With r2SCAN, we obtain for an O self-interstitial in Cs₂BaSiO₄ [C2/m, monoclinic] an interstitial oxygen binding energy of -0.21 eV, a lattice volume expansion due to a single oxygen interstitial of 12.6 Å3 and a Δμ_tot of the cell upon incorporation of a single O atom of 0.00 Bohr magnetons.
Calculations on an O self-interstitial in CaNi₄O₈ [R3̄m, rhombohedral] with r2SCAN+U yield an interstitial oxygen binding energy of -0.48 eV, a lattice volume expansion due to a single oxygen interstitial of 3.6 Å3, a Δμ_tot of the cell upon incorporation of a single O atom of 0.00 Bohr magnetons and an absolute value of the volume change upon addition of a single oxygen atom of 3.6 Å3.
With r2SCAN, we obtain for O at an interstitial site in Hf₆MnOs₅ [Immm, orthorhombic] an interstitial oxygen binding energy of 3.18 eV, a lattice volume expansion due to a single oxygen interstitial of 9.0 Å3 and a Δμ_tot of the cell upon incorporation of a single O atom of 1.98 Bohr magnetons.
Calculations on interstitial O in Ti5Os4 [P-3m1] with r2SCAN yield an interstitial oxygen binding energy of 2.40 eV, a lattice volume expansion due to a single oxygen interstitial of 8.4 Å3 and a Δμ_tot of the cell upon incorporation of a single O atom of 0.00 Bohr magnetons.
Calculations on O at an interstitial site in Nb₃Ga₂ [P4/mbm, tetragonal] with r2SCAN yield an interstitial oxygen binding energy of 2.93 eV, a lattice volume expansion due to a single oxygen interstitial of 6.7 Å3 and a Δμ_tot of the cell upon incorporation of a single O atom of 0.00 Bohr magnetons.
Calculations on O at an interstitial site in NbCuSi [P6̄2m, hexagonal] with r2SCAN yield an interstitial oxygen binding energy of 1.17 eV, a lattice volume expansion due to a single oxygen interstitial of 11.0 Å3 and a Δμ_tot of the cell upon incorporation of a single O atom of 0.00 Bohr magnetons.
With r2SCAN, we obtain for interstitial O in Zr11NbSn6 [P-31m] an interstitial oxygen binding energy of 3.61 eV, a lattice volume expansion due to a single oxygen interstitial of 11.7 Å3 and a Δμ_tot of the cell upon incorporation of a single O atom of -0.86 Bohr magnetons.
Calculations on an O self-interstitial in 2H-YCuO₂ with r2SCAN yield an interstitial oxygen binding energy of 1.01 eV, a lattice volume expansion due to a single oxygen interstitial of 2.2 Å3, a Δμ_tot of the cell upon incorporation of a single O atom of 2 Bohr magnetons and an absolute value of the volume change upon addition of a single oxygen atom of 2.2 Å3.
Calculations on interstitial O in TiB [Pnma] with r2SCAN yield an interstitial oxygen binding energy of 2.74 eV, a lattice volume expansion due to a single oxygen interstitial of 6.3 Å3 and a Δμ_tot of the cell upon incorporation of a single O atom of 0.00 Bohr magnetons.
Calculations on interstitial O in Ba8Y4Cu12O25 [Pmmm] with r2SCAN yield an interstitial oxygen binding energy of 1.06 eV, a lattice volume expansion due to a single oxygen interstitial of 1.1 Å3, a Δμ_tot of the cell upon incorporation of a single O atom of 0.33 Bohr magnetons and an absolute value of the volume change upon addition of a single oxygen atom of 1.1 Å3.
With r2SCAN, we obtain for an O self-interstitial in Ba₄Sm₂Cu₅TaO₁₄ [P4/mbm, tetragonal] (remark: 4f moments left out) an interstitial oxygen binding energy of 1.15 eV, a lattice volume expansion due to a single oxygen interstitial of 0.1 Å3, a Δμ_tot of the cell upon incorporation of a single O atom of 0.00 Bohr magnetons and an absolute value of the volume change upon addition of a single oxygen atom of 0.1 Å3.
Calculations on O at an interstitial site in Zr₆Ga₃Si [Amm2, orthorhombic] with r2SCAN yield an interstitial oxygen binding energy of 5.20 eV, a lattice volume expansion due to a single oxygen interstitial of 0.3 Å3 and a Δμ_tot of the cell upon incorporation of a single O atom of 0.07 Bohr magnetons.